Simulation summary

a mean-field microkinetic model on rev-vdW-DF2 (worse than guessing on published processes) gives thermal ALD of ZrSi2 on Si-terminated ZrSi2(021) (axes c < a < b) from ZrCp2Cl2, then SiH3CH3 (doses: 10 Pa for 2 s then 100 Pa for 10 s, with 5 s purges) (remark: this model missed its lab check; the model has no sink for the precursor's carbon, so any that stays limits growth; no growth of ZrSi2, with solid C favoured; that may be false, as this functional puts deposition too far uphill) a net Si atom uptake per ALD cycle at 200 °C of 0.00 atoms/nm², a net Zr atom uptake per ALD cycle at 200 °C of 0.00 atoms/nm², a net Si atom uptake per ALD cycle at 300 °C of 0.00 atoms/nm², a net Zr atom uptake per ALD cycle at 300 °C of 0.00 atoms/nm², a net Si atom uptake per ALD cycle at 400 °C of 0.00 atoms/nm² and a net Zr atom uptake per ALD cycle at 400 °C of 0.00 atoms/nm².

a mean-field microkinetic model on optB88-vdW//rev-vdW-DF2 (worse than guessing on published processes) predicts that Ti(CH3CH(CH3)O)4/SiH2Cl2 thermal ALD of TiSi2 on Si/Ti-terminated C54-TiSi2(131) (a < b < c setting) (doses: 10 Pa for 2 s then 100 Pa for 10 s, with 5 s purges) (remark: this model missed its lab check; growth from the precursor alone may be false; the model has no sink for the precursor's carbon, so any that stays limits growth; saturation is unsure, as dense layers rebuild the surface; no growth of TiSi2, with solid SiC favoured; that may be false, as this functional puts deposition too far uphill) has a net Si atom uptake per ALD cycle at 100 °C of 0.00 atoms/nm², a net Ti atom uptake per ALD cycle at 100 °C of 0.00 atoms/nm², a net Si atom uptake per ALD cycle at 200 °C of 0.00 atoms/nm², a net Ti atom uptake per ALD cycle at 200 °C of 0.00 atoms/nm², a net Si atom uptake per ALD cycle at 300 °C of 0.00 atoms/nm² and a net Ti atom uptake per ALD cycle at 300 °C of 0.00 atoms/nm².